| Formula | System | Method | Remark | Result |
|---|---|---|---|---|
| reaction Ti(NH2)CpCl3* → TiCpCl3* + NH2* on N/Ti-terminated TiN(100) | - | harmonic transition-state theory on rev-vdW-DF2 | this method missed its lab check on barriers; an adsorbed state has a lower form, perhaps behind a barrier | log10 kb (s⁻¹ per site, unit coverages) at 300 °C 9.6 |
| amorphous ternary oxide containing indium and zinc in a mole ratio of 2 to 1 | In atom (bonded to 5 O; to 6 O without the defect; 2.70 Å from the defect) at an O vacancy (charge +2; the missing O was bonded to 4 In; nearest metals In at 2.4 Å, In at 2.4 Å, In at 2.7 Å, In at 2.9 Å and Zn at 3.6 Å) | LAK on r²SCAN geometries | such values missed their lab check, which had only other elements; a learned potential made the glass | ¹¹⁵In C_Q 68 MHz |
| amorphous In-Ga-Zn-O (In:Ga:Zn = 3:1:2) | Zn atom (neighbours O at 2.00, 2.06, 2.08, 2.15 and 2.15 Å; nearest metal Zn at 3.04 Å; 2.56 Å from the defect) at interstitial H (charge +1; as a hydroxyl; nearest metals In at 2.4 Å, In at 2.4 Å, Ga at 2.4 Å, Zn at 2.6 Å and Zn at 3.2 Å) | r²SCAN | such values missed their lab check; a learned potential made the glass | ⁶⁷Zn C_Q -8.0 MHz; EFG asymmetry parameter η 0.64 |
| regular O atom (as a self-trapping site) near the interface of amorphous HfO2 on amorphous In3GaZn2O8 | 1.3 Å into the amorphous In3GaZn2O8 from interface 1, at a site bonded to 1 Hf + 2 In | HSE06 | one site in one model; a metastable level; the glass itself may hold the carrier; this method missed its lab check | Fermi level above the amorphous In₃GaZn₂O₈ VBM at which charge states +2 and +1 have equal formation energy 0.41 eV; E_CBM(a-In₃GaZn₂O₈) − ε(+2/+1) 1.86 eV; Fermi level above the amorphous HfO₂ VBM at which charge states +2 and +1 have equal formation energy 0.77 eV; E_CBM(a-HfO₂) − ε(+2/+1) 4.78 eV |
| amorphous InGaZnO₄ with a low mass density of 5.53 g cm⁻³ | O atom (bonded to 1 In, 1 Ga and 2 Zn; 3.18 Å from the defect) at interstitial H (charge -1; as H on metal; nearest metals Ga at 1.5 Å, Ga at 2.7 Å, Ga at 2.8 Å, Ga at 3.2 Å and Zn at 3.3 Å) | r²SCAN | not checked against measurements; a learned potential made the glass; usually not the lowest form at this charge; includes a lasting rearrangement of the glass; without the cell's charged background, about 0.2 eV higher per unit of positive charge; with the core hole its sign may differ | initial-state O 1s core-level binding energy shift relative to the O average in the defect-free film -0.03 eV; ΔEB(O 1s, initial state) with respect to the same site in the defect-free cell 0.28 eV |
| hexagonal La₂O₃ | yttrium-for-lanthanum substitution complexed with an yttrium-for-lanthanum substitution, charge -1, spin 1/2, about C1 symmetry, nucleus: La with 7 O at 2.36 to 2.89 Å, 3.73 Å from the atom with the most spin | PBEsol on HSE06 geometries | the defect's images may have set the spin's place | spin-up minus spin-down electron count in the atom's Voronoi cell 0.062 electrons |
| SiO₂(101) (α-cristobalite, 4.9 single silanols/nm²) | reaction O-SiCl3* + H2O2 → O-SiCl2(OOH)* + HCl (co-reactant's ligand exchange; following O-H* + SiCl4 → O-SiCl3* + HCl; the grafted Si is bonded to one O of the surface), 1.63 nm² cell | HSE06-D3(BJ)//r²SCAN+rVV10 with a CCSD(T) cluster correction | r2SCAN+rVV10 missed its lab check on barriers | forward barrier from the adsorbed state 1.10 eV; barrier height measured from the separated reactants 0.51 eV; reverse barrier height measured from the adsorbed product state 1.01 eV |
| In vacancy near the interface of pseudomorphic In₀.₅Ga₀.₅As on InP(001) | 2.2 Å into the In0.5Ga0.5As from interface 1, at a site bonded to 4 As | HISS | one site in one model; the defect moves or rebonds away from this site; not converged with the cell's size; the same calculation in HSE06 missed its lab check | effective U for charge state +1 1.16 eV |